DFT results

aqueous cleavage of the Ge-O bond of GeH(GeH3)2-OH (a cluster model of germanium) by HF2⁻, 3 additional explicit water molecules, 1 M etchant, associative pathway, not the lowest path found; LC-ωPBE-D3(BJ)/SMD//B3LYP-D4 (remark: this method missed its lab check; rough, as a constrained structure stands in for a saddle); ΔG‡ at 25 °C (maximum rise in G from the reactants or any prior minimum): 52.8 kJ/mol
cleavage of the Si–N bond in the silicon nitride model cluster Si(NH₂)₂(OH)-NHSiH₃ by aqueous OH⁻ in the presence of N(CH₃)₄⁺, associative mechanism, 3 additional explicit waters, preformed etchant complex at 1 mol/L; PBE0-D3(BJ)/SMD//B3LYP-D4 (remark: this method missed its lab check; ωB97M-V's Si-N barriers are far below those from measured etch rates); ΔG‡ at 25 °C (maximum rise in G from the reactants or any prior minimum): 67.1 kJ/mol; log10 of the pseudo-first-order Eyring rate constant per bond in s⁻¹ at 25 °C and 1 mol/L preassociated etchant: 1.0
cleavage of the Si–C bond in Si(OH)₃-CH₂SiH₃ (model cluster for SiC or SiCO) by aqueous HF₂⁻, associative attack at 1 molar etchant, with 6 more water molecules included explicitly; ωB97M-V/SMD//B3LYP-D4 (remark: this method missed its lab check); ΔG‡ at 25 °C (maximum rise in G from the reactants or any prior minimum): 151.1 kJ/mol; decadic logarithm of the Eyring–Polanyi rate per bond in s⁻¹ at 25 °C with etchant at 1 mol dm⁻³: -13.7; dilute-limit log k at 25 °C (k = second-order Eyring rate constant per bond in M⁻¹ s⁻¹): -13.7
aqueous-phase scission of the silicon–oxygen bond in Si(OH)₂F-OSi(OH)₃ (a molecular model for SiO₂) by the OH⁻ ion, associative attack at 1 molar etchant, with 6 more water molecules included explicitly; ωB97M-V/SMD//B3LYP-D4 (remark: this method missed its lab check); ΔG‡ at 25 °C (maximum rise in G from the reactants or any prior minimum): 43.6 kJ/mol; decadic logarithm of the Eyring–Polanyi rate per bond in s⁻¹ at 25 °C with etchant at 1 mol dm⁻³: 5.2